Computed values

compound & symmetry & case & method & remark & result \\
\hline
a-Si$_{2}$N$_{2}$O carrying 1.7 NH$_{2}$, 3.4 OH and 3.4 NH groups per square nanometre & - & surface Si atom (bonded to 2 O and N, and to C of the adsorbate; 1.7 Å below the adsorbate-free surface's top heavy atom) beside reacted CO (turned into CH2NO (with NH2 from the slab, on Si)), surface concentration Γ = 0.85 nm⁻² & PBEsol ΔSCF on r2SCAN+rVV10 geometries & its lab check passed, but had no case like this; one small patch, and a learned potential made the glass; the surface is metastable, as it has a lower form; other products may be lower & BE(Si 2p3/2) relative to E$_{vac}$ of the surface prior to adsorption (single-line experimental calibration) 106.67 eV; Si 2p3/2 binding energy shift relative to the substrate peak 0.21 eV \\
amorphous Si:H at 10 at.% H concentration (cell composition H$_{12}$Si$_{108}$) & - & reaction Si-Si + CH3OH → Si-OCH3 + H-Si of one molecule with one Si-Si bond, single site chosen for low TS energy: bond length 2.47 Å, attacked Si bound to 4 Si, leaving Si bound to 4 Si at 102°, 104° and 135° to the reacting bond & rev-vdW-DF2 on r2SCAN+rVV10 geometries & the same calculation in r2SCAN+rVV10 missed its lab check on reaction energies; a learned potential made the glass; some cells of the glass have a lower form & reaction energy relative to the gas-phase molecule and the pristine glass (negative = exothermic) -0.12 eV \\
product complex for the gas-phase ligand-exchange reaction AlH$_{2}$F + SiH$_{4}$ → AlH$_{3}$ + SiH$_{3}$F & - & spin multiplicity 1 & r2SCAN-D4//ωB97X-D3(BJ) & not checked against measurements & H − H(separated reactants) at 298 K 23.5 kJ mol⁻¹ \\
amorphous Ga-Zn oxide (Ga:Zn = 2:1) & - & O atom (bonded to 2 Ga and 1 Zn; 2.60 Å from the defect) at an O vacancy holding two H (charge 0; as two H on metals; the missing O was bonded to 2 Ga and 2 Zn; nearest metals Zn at 1.7 Å, Ga at 2.0 Å, Ga at 2.2 Å, Zn at 2.4 Å and Zn at 3.5 Å) & HSE06 on r2SCAN geometries & such values missed their lab check; a learned potential made the glass & ¹⁷O quadrupolar coupling constant C_Q 5.21 MHz \\
NiCl2(10-14) with one added NiCl2 unit & - & reaction NiH* + Cl* → NiHCl(g) at the added Ni atom (originally bonded to 4 Cl), 1.44 nm² cell & HSE06-D3(BJ)//r2SCAN+rVV10 & not checked against measurements; another spin state is close in energy; its electronic state is in doubt & energy required for desorption of the etch product 1.44 eV \\
4H-SiC & P6$_{3}$mc & complex formed by the C self-interstitial and antisite C on the Si sublattice, 4H polytype, charge +1, spin 1/2, on the quasi-cubic site of Si, about Cs symmetry, nucleus: C with 1 C at 1.47 Å and 3 Si at 1.92 to 2.04 Å, 2.41 Å from the atom with the most spin & DD-PBE0 on HSE06 geometries & - & carbon-13 contact hyperfine coupling 31.9 MHz; axial component b of the carbon-13 hyperfine tensor (A∥ = a + 2b) 2.48 MHz; Voronoi spin population of the atom 0.021 electrons \\
amorphous InGaZnO$_{4}$ & - & Zn atom (with a share of the trapped electrons; neighbours O at 1.98, 2.01 and 2.10 Å; nearest metal Ga at 2.50 Å; 1.64 Å from the defect) at an O vacancy with one H 2.2 Å away (charge -1; as H on metal; the missing O was bonded to 1 Ga and 2 Zn; the metals nearest to the vacant site are Zn at 1.6 Å, Ga at 1.7 Å, Zn at 1.7 Å, Zn at 2.7 Å and Zn at 3.3 Å) & r2SCAN & such values missed their lab check; a learned potential made the glass; it may ionize in a larger cell; metals trap two of the electrons, and in HSE06 such forms are almost never as stable as charge +1 & C_Q (e²qQ/h) of ⁶⁷Zn 10.2 MHz; η$_{Q}$ 0.76 \\
the gas-phase abstraction MoOCl4 + GeH3 → MoOCl3 + GeH3Cl & - & - & ωB97X-D3(BJ) & - & Δ$_{r}$S(298 K, 1 bar) 30.0 J/(mol K); ΣZPE(products) − ΣZPE(reactants) 6.5 kJ mol⁻¹ \\
c-In$_{2}$O$_{3}$ & - & Os incorporated on the In sublattice, 6-fold O-coordinated In site, mean distance 2.18 Å, total magnetic moment 2 μB for q = +3 and 3 μB for q = +2, metastable configuration for q = +3 & r2SCAN & one charge would lose its carrier to a band; such energies were too low in their lab check & vertical emission energy for radiative capture of an electron by the defect in charge state +3 1.06 eV \\
a Si vacancy near the interface of Si4O5N2 on Si(001) & - & 5.1 Å into the Si from interface 1, at a site bonded to 4 Si & HISS & one site in one model; shallow levels aren't counted; a nearby site is lower; a lower state of another sort isn't counted & q(E$_{F}$ = E$_{VBM}$), Si 0.00 e; equilibrium charge state at E$_{F}$ = E$_{C}$ in Si -1 e \\
cubic ZnSe & - & complex formed by interstitial H and Cl incorporated on the Se sublattice, charge 0, C2v symmetry, atom: the defect's Cl, with 4 Zn and 1 H as neighbours & r2SCAN & - & on-site force constant along the stiffest axis (all other atoms fixed) 6.55 eV/Å²; on-site force constant along the intermediate principal axis (all other atoms fixed) 4.93 eV/Å²; on-site force constant along the softest direction (all other atoms fixed) 1.11 eV/Å² \\
Sc substituted for one Si atom in the top plane of the Si-terminated MnP-type RhSi(011) surface & - & b < a < c setting & RPBE on rescaled rev-vdW-DF2 geometries & the same calculation in rev-vdW-DF2 missed its lab check on pure metals & E$_{f}$(Sc_Si) with respect to solid Sc and Si -0.20 eV; seg. energy (ref. like site at depth 4.2 Å, negative favors this site) -1.27 eV \\
WC & P$\bar{6}$m2 & O hopping between interstitial positions, slowest diffusion direction, almost isotropic & r2SCAN + harmonic transition-state theory & not checked against measurements; a lower path may have been missed; most of the impurity would be trapped at vacancies, so a measured diffusivity would be lower & common logarithm of the diffusion constant in m² s⁻¹ at 100 °C -44.3; common logarithm of the diffusion constant in m² s⁻¹ at 400 °C -27.0; common logarithm of the diffusion constant in m² s⁻¹ at 800 °C -19.0; activation energy for diffusion from the Arrhenius slope at 400 °C 2.88 eV; log₁₀[D₀/(m² s⁻¹)] at 400 °C -5.5 \\
the reaction TiBr4* → TiBr3* + Br* on Al-terminated γ-TiAl(110) precovered with 8.8 H per nm² & - & 1.37 nm² cell & harmonic transition-state theory on optB88-vdW//rev-vdW-DF2 & the same calculation in rev-vdW-DF2 missed its lab check on clean surfaces' barriers; may be too fast, as any rise to the separated fragments isn't counted & log10 k$_{fwd}$ (s⁻¹) at 200 °C 9.5; log10 k$_{fwd}$ (s⁻¹) at 300 °C 10.1; log10 k$_{fwd}$ (s⁻¹) at 400 °C 10.5; log10 γ (reaction probability per gas-phase collision with the surface, no blocking by the layer, 300 °C) 0.0 \\
non-crystalline In–Ga–Zn oxide with [In]:[Ga]:[Zn] = 2:1:3 & - & O atom (of a hydroxyl; neighbours Zn at 2.12 Å (which has 4 O), In at 2.24 Å (6 O), In at 2.26 Å (5 O); H at 1.006 Å; 1.01 Å from the defect) at interstitial H (charge -1; as a hydroxyl; nearest metals Zn at 2.6 Å, Zn at 2.6 Å, In at 2.6 Å, In at 2.8 Å and In at 2.8 Å) & r2SCAN & not checked against measurements; a learned potential made the glass; it may ionize in a larger cell; metals trap two of the electrons, and in HSE06 such forms are almost never as stable as charge +1; includes a lasting rearrangement of the glass; without the cell's charged background, about 0.2 eV higher per unit of positive charge; with the core hole its sign may differ & initial-state O 1s core-level binding energy shift relative to the O average in the defect-free film 0.40 eV; initial-state ΔBE(O 1s) vs. the same atom without the defect 0.20 eV \\
aqueous cleavage of the Ge-O bond of Ge(GeH3)3-OH (a cluster model of germanium) by acid hydrolysis with H3O⁺ & - & microsolvated by 3 extra waters, 1 mol/L etchant, associative route & ωB97M-V/SMD//B3LYP-D4 & this method missed its lab check; the vibrations don't confirm a saddle & electronic energy of TS2 (Ge-O bond cleavage and H transfer) relative to the separated reactants -28.5 kJ mol⁻¹ \\
hydroxylated monoclinic HfO$_{2}$($\bar{1}$11) with 2.3×10¹⁴ cm⁻² terminal and 2.3×10¹⁴ cm⁻² bridging OH groups & - & reaction O-H* + InMe3 → O-InMe2* + CH4 (first ligand exchange), in-plane supercell area 1.31 nm² & ωB97M-V//r2SCAN+rVV10 & r2SCAN+rVV10 missed its lab check on barriers & activation energy from the adsorbed state 0.85 eV; ΔE‡ measured from the infinitely separated reactants -0.56 eV; reverse activation energy from the adsorbed products 1.52 eV; max(E$_{j}$ − E$_{i}$) over all states i and later states j of the reaction path, including the desorbed state 0.85 eV \\
pristine Ru(0001) & - & C atom (bonded to H, 2 C and Hf; one of 6 alike) of intact adsorbed HfCp2Me2, surface concentration Γ = 0.99 nm⁻² & r2SCAN+rVV10 & partly dissociated, with a bond stretched by over 18% & bond distance R(C–H) 1.08 Å; minimum bond distance r$_{min}$(C–C) 1.41 Å; longest C–C bond 1.42 Å; bond distance R(C–Hf) 2.53 Å; height h above the top non-H atom of the adsorbate-free slab 3.4 Å \\
gallium zinc oxide (amorphous, 1 Ga per 5 Zn) & - & H atom (of a hydroxyl; nearest O at 0.983 and 2.12 Å; its O has Ga at 1.86 Å (which has 4 O), Zn at 2.05 Å (4 O)) at interstitial H (charge -1; as a hydroxyl; nearest metals Ga at 2.4 Å, Zn at 2.4 Å, Zn at 2.8 Å, Zn at 3.0 Å and Zn at 3.1 Å) & r2SCAN & such values missed their lab check, which had only other elements; a learned potential made the glass; metals trap two of the electrons, and in HSE06 such forms are almost never as stable as charge +1; includes a lasting rearrangement of the glass & C_Q (e²qQ/h) of ²H 0.245 MHz; η$_{Q}$ 0.04 \\
gallium zinc oxide (amorphous, 1 Ga per 2 Zn) & - & Zn atom (bonded to 4 O at 1.97 to 2.00 Å), pristine structure from quench run 6 & HSE06 on r2SCAN geometries & such values missed their lab check; a learned potential made the glass & C_Q (e²qQ/h) of ⁶⁷Zn -14.1 MHz \\
Ta & Im$\bar{3}$m & one argon atom captured by a single vacancy, Ar adjacent to 9 Ta, incl. vacancy formation, μ_Ar from Ar(g) & r2SCAN & not checked against measurements & energy of solution ΔE$_{sol}$ (ZPE not included) 7.28 eV; heat of solution with zero-point correction 7.31 eV \\
baddeleyite (ZrO$_{2}$) & - & Tc incorporated on the Zr sublattice, charge +1, spin 1, about C1 symmetry, nucleus: Tc with 7 O at 1.92 to 2.17 Å, part of the defect and with the most spin & PBEsol on HSE06 geometries & transition-metal guests' couplings missed their lab check; the orbital term is left out, and may be large & a$_{iso}$ for technetium-99 -219 MHz; technetium-99 anisotropic hyperfine coupling b (A∥ = a + 2b) 36.2 MHz \\
hydroxylated α-cristobalite SiO$_{2}$(101) (single silanols, 4.9 OH/nm²) & - & band of the C-C stretch of CH bonded to two C and Hf (the lower in wavenumber of 2 such; 2 modes per cell) at the reacting site before the step O-Hf(C5H5)2Cl* + H2O → O-Hf(C5H5)2(OH)* + HCl (earlier: HfCp2Cl2 binds at O-H and loses Cl as HCl), 1.6 nm² per periodic cell & rev-vdW-DF2 & - & mean length of the bonds involved in the stretch 1.421 Å \\
pristine Cu(111) & - & C atom (bonded to 3 H and N; one of 8 alike) of intact adsorbed Sn(NMe2)4, surface concentration Γ = 0.67 nm⁻² & RPBE ΔSCF on r2SCAN+rVV10 geometries & its lab check passed, but had no case like this; partly dissociated, with a bond stretched by over 18%; at best metastable, as a reacted form is lower; a charge-transfer final state, so the main line may lie higher & binding energy of the C 1s photoemission line (zero at the Fermi level, calibrated using one measured line) 285.21 eV \\
hydroxyl-terminated hexagonal La$_{2}$O$_{3}$(0001) with a surface OH density of 10.0 nm⁻² & - & reaction OH* + MeOH → OMe* + H2O (surface group's replacement), in-plane supercell area 1.20 nm² & r2SCAN+rVV10 & the saddle covers only part of the step & ΔE$_{ZPE}$ of the intrinsic activation barrier (adsorbed state → TS) 0.00 eV; ZPE contribution to the saddle-point energy relative to the separated reactants 0.05 eV \\
SiO$_{2}$ on (11$\bar{2}$0) 4H-SiC & - & Si atom (bonded to 3 O at 1.59 to 1.63 Å and 1 Si at 2.39 Å; 1.1 Å from the defect's centre; 4.2 Å into the amorphous SiO2 from the interface) at an O vacancy (charge 0; 3.1 Å into the amorphous SiO2 from the interface) in a stack & HSE06 ΔSCF & atoms' shifts narrowly missed their lab check; one small model of the interface; the frozen core made Si's shifts 12% too large in test molecules; includes this model's interface dipole & Si 2p XPS chemical shift from the mean binding energy in the defect-free 4H-SiC interior 1.73 eV \\
non-crystalline In–Ga–Zn oxide with [In]:[Ga]:[Zn] = 3:2:1 & - & O atom (bonded to 3 In and 1 Zn; 3.98 Å from the defect) at interstitial H (charge +1; as a hydroxyl; nearest metals Ga at 2.5 Å, In at 2.6 Å, In at 2.8 Å, In at 3.1 Å and In at 3.3 Å) & r2SCAN & not checked against measurements; a learned potential made the glass; without the cell's charged background, about 0.2 eV higher per unit of positive charge; with the core hole its sign may differ & initial-state O 1s core-level binding energy shift relative to the O average in the defect-free film 0.43 eV; initial-state ΔBE(O 1s) vs. the same atom without the defect 0.03 eV \\
aqueous conversion of [Sr(C3H3O4)(H2O)6]⁺ (dodecahedral, singlet, ligand bound by 2 carboxyl O, protonated at carboxyl O) to [Sr(C3H3O4)(H2O)5]⁺ (pentagonal bipyramidal, singlet, ligand bound by 2 carboxyl O, protonated at carboxyl O) & - & balanced by liquid water; ligand, in any protonation state: malonate & r2SCAN-D4/SMD//B3LYP-D4 with no outer waters & not checked against measurements & standard Gibbs energy change (ΔG°, 25 °C) 8.8 kJ mol⁻¹ \\
TaN & P$\bar{6}$m2 & one I atom captured by the N monovacancy, 6 Ta and 8 N around I, counting N vacancy formation relative to pure N, I supplied by HI with loss of H$_{2}$ & r2SCAN+rVV10 on rescaled r2SCAN geometries & not checked against measurements; the small cell strains the trapped impurity, raising its energy & energy of solution ΔE$_{sol}$ (ZPE not included) 12.84 eV; solution energy including r2SCAN zero-point energy 12.88 eV \\
bare rutile SnO$_{2}$(110) & - & band of the antisymmetric Sn-O stretch of O bonded to Mo and three Sn (mixed with the Sn-O stretch of O bonded to Mo and Sn; the lower in wavenumber of 2 such; one mode per cell) at the reacting site after the step MoO2Cl2 → MoO2Cl* + Cl*, 1.3 nm² per periodic cell & PBEsol & not checked against measurements; the product may have lower forms & absolute IR intensity A per cell (E-field perpendicular to the surface) 0.4 km/mol \\
O vacancy near the SiO$_{2}$/Si$_{0.5}$Ge$_{0.5}$(001) interface, with Si$_{0.5}$Ge$_{0.5}$ strained to Si & - & 5.7 Å into the amorphous SiO2 from interface 1, total charge +1, reaction: Si-H-Si → Si-Si + H on a nearby anion & HSE06 & one path at one site in one model; not checked against measurements & activation energy of the forward reaction 2.46 eV \\
N_O-H complex near the a-Al$_{2}$O$_{3}$/a-InGaZn$_{4}$O$_{7}$ interface & - & in the amorphous Al$_{2}$O$_{3}$, 0.3 Å away from interface 1 & HISS & one site in one model; shallow levels aren't counted; includes a wider rearrangement of the stack; a more oxidized form may be more stable; a charge that is stable in HSE06 wasn't tried in r2SCAN & stable defect charge at E$_{F}$ − E$_{V}$ = 0, with E$_{V}$ that of a-InGaZn$_{4}$O$_{7}$ 6 e; charge state of lowest formation energy at the conduction band minimum of amorphous InGaZn$_{4}$O$_{7}$ 0.00 e \\